## Na$_3$CuAs$_3$ (C2/m, no. 12)
r2SCAN results
real relative permittivity (n² − k²) at 633 nm: 8.7
imaginary relative permittivity (2nk) at 633 nm: 8.4